| Compound | Space group | Theory | Result |
|---|---|---|---|
| KZnBiSb | I4/mmm | DFT-r2SCAN | K0 25 GPa |
| Cu26OTe20 | Pm | DFT-r2SCAN | computed band gap Eg 0.0 eV |